First-principles data

Crystal  Space group  Theory  a [Å]  c lattice constant [Å]
In<sub>3</sub>Al<sub>4</sub>P<sub>3</sub>As<sub>4</sub>  R3m, no. 160  GGA-PBEsol  4.083  69.60